First-principles data

Compound; Symmetry; System; Theory; Remark; Result
perovskite CaTiO3; -; (111) film at -2% biaxial strain, space group P21/c; r2SCAN+rVV10; not checked against measurements; "mean bond length of Ca 2.432 Å; shortest bond of Ca 2.298 Å; effective coordination number of Ca 7.6; largest displacement of Ca from its ideal site 0.26 Å; mean bond length of Ti 1.941 Å; shortest bond of Ti 1.927 Å"
tetragonal (P42/nmc) ZrO2 with Lu on 12.5% of the cation sites and Ta on 12.5% of the cation sites; -; stress-free, one quasi-random Zr24Lu4Ta4O64 cell; DFT (r2SCAN); not checked against measurements; mean optical permittivity 5.00
surface reaction CH2CH(O)CHCH_ads → CH2CH(O)CHC_ads + H_ads on single-crystal Ir(111); -; -; harmonic transition-state theory on r2SCAN+rVV10//rev-vdW-DF2; the same calculation in rev-vdW-DF2 missed its lab check on barriers; "log10 of the forward rate constant in s⁻¹ (200 °C) 12.8; log10 of the forward rate constant in s⁻¹ (300 °C) 12.8; log10 of the forward rate constant in s⁻¹ (400 °C) 12.9; log10 of the backward rate constant in s⁻¹ (300 °C, per site at unit coverages) 8.2"
Ti; P63/mmc; interstitial C at the I2 stacking fault on (0001); PBEsol on r2SCAN geometries; "not checked against measurements; may be too low, as whole planes slid"; segregation energy (on the lowest site in the fault, negative if bound) -0.171 eV
SiClI3* on mixed Ru/Si-terminated RuSi(110) (CsCl structure); -; -; rev-vdW-DF2; "this method missed its lab check on binding energies; some starts fell apart, so it may be short-lived"; "harmonic free energy of adsorption at 10 Pa (200 °C) 0.11 eV; harmonic free energy of adsorption at 10 Pa (300 °C) 0.38 eV; harmonic free energy of adsorption at 10 Pa (400 °C) 0.64 eV"
bare a-HfO2 slab; -; etch step Cl2(g) → Cl (on 1 Hf and 1 O) + Cl (on 1 Hf) (Cl2 breaking its Cl-Cl bond), 1.19 nm² surface cell; HSE06-D3(BJ)//r2SCAN+rVV10; "not checked against measurements; one patch of a glass that a learned potential made"; "adsorption energy before reaction (negative if bound) -0.74 eV; reaction energy (from the separated reactants to the product) -1.54 eV"
HCl-induced splitting of Sc(OH)F(H2O)-OSc(OH)2(H2O) (Sc2O3 model cluster) at its Sc–O bond under aqueous conditions; -; pathway with the new ligand coordinating to the metal first, 3 additional explicit waters, preformed etchant complex at 1 mol/L; ωB97M-V/SMD//B3LYP-D4; "this method missed its lab check; the vibrations don't confirm a saddle; includes the metal's uptake of water; the metal may hold too few waters; forms with a further bridge, which can be much lower, were left out"; Gibbs energy of the first transition state relative to the separated reactants (Sc-Cl forms, 25 °C) -85.4 kJ/mol
short-circuited Mo(110)/Pca2_1-Hf0.5Zr0.5O2(001)/Mo(110) heterostructure; -; 8 cation planes thick, ordered alloy, bcc Mo strained to fit the film, single domain, polarization counted from cubic fluorite, with Si in place of all the outermost cations at its top interface, polarized toward the top interface; r2SCAN+rVV10; "not checked against measurements; an interface reacted"; out-of-plane polarization in the film's middle as a share of the bulk's 89 %
NH2/NH-terminated amorphous Si3N4 (4.3 NH2/nm², 4.3 NH/nm²); -; "reaction PhSH → SPh* + H* (by S-H scission, opening one of the surface's Si-N bonds; PhSH = benzenethiol), 1.16 nm² slab cell, gas phase at 10 Pa"; transition-state theory on ωB97M-V//r2SCAN+rVV10; "r2SCAN+rVV10 missed its lab check on sticking probabilities; a lower path may exist; its edge-sharing tetrahedra may be unusually reactive; one patch of a glass that a learned potential made; the slab has a lower form; with estimated vibrations"; log10 of the rate constant of the reaction from the adsorbed state in s⁻¹ (250 °C) 3.9
acetylacetone (enol) adsorbed on AlN(0001), with NH2 on three in four of the top Al atoms and NH3 on the rest; -; 1.00 intact molecules per nm²; r2SCAN+rVV10; the slab has an unscreened polarization field; shortest nonbonded distance from adsorbate H to surface H 2.22 Å
nitrogen substituting for oxygen in amorphous indium gallium zinc oxide (In:Ga:Zn = 4:1:1); -; site: O, original coordination: 3 In (2.07, 2.10, 2.23 Å), Fermi level: CBM, reference states: ½N2 and ½O2; hybrid DFT (HSE06); "a learned potential made the glass; not checked against measurements, and a related check on crystals missed; a single hole may be bound too weakly; one site in one model"; formation energy (charge 0) 4.71 eV
antiparallel SnS2 homobilayer with the stacking sequence AbC AcB; -; sites labeled bottom to top, uppercase for anions, carriers induced equally by top and bottom gates, Fermi-Dirac occupations at 300 K, frozen geometry; rev-vdW-DF2 with spin-orbit coupling; not checked against measurements; "share of the carriers on layer 1 from the bottom with 3×10¹³ holes per cm² 0.52; share of the carriers on layer 2 from the bottom with 3×10¹³ holes per cm² 0.48; share of the carriers on layer 1 from the bottom with 1×10¹³ holes per cm² 0.55; share of the carriers on layer 2 from the bottom with 1×10¹³ holes per cm² 0.45; share of the carriers on layer 1 from the bottom with 0.3×10¹³ holes per cm² 0.57; share of the carriers on layer 2 from the bottom with 0.3×10¹³ holes per cm² 0.43"
H2O adsorbed on Mo(110) precovered with 2.3 (Cp) per nm²; -; 1.75 nm² cell; RPBE//rev-vdW-DF2; "the same calculation in rev-vdW-DF2 missed its lab check on clean surfaces; the clean surface's cell may differ in width"; change in adsorption energy from the clean surface (positive if weaker) 0.28 eV
Si(001)-(2×1)-Cl surface; -; neutral P atom on Si's site, 2.36 nm² surface cell; RPBE//r2SCAN+rVV10; r2SCAN+rVV10 missed its lab check; "segregation energy from the ninth atomic layer to the sixth atomic layer (negative if favourable) 0.00 eV; segregation energy from the ninth atomic layer to the top atomic layer, with that site's Cl gone to the gas as ½ Cl2 (negative if favourable) 0.64 eV"
ZnInGaO4; R3m; Co on Zn's site; DD-RSH-CAM; "not converged with the cell's size; less sure for a partly filled d or f shell; the carriers may be the host's own; a charge may not be stable; the host's gap may be too wide; this method missed its lab check"; "transition level above valence band (+3/+2) 0.47 eV; transition level below conduction band (+3/+2) 4.00 eV"
zinc-blende SiGe; F-43m; S on Si's site, an ordered alloy, charge +2, Td symmetry; RPBE at r2SCAN's lattice; -; mean distance from S to 4 Ge neighbours (for the defect's S, 64-site cell, one k-point) 2.515 Å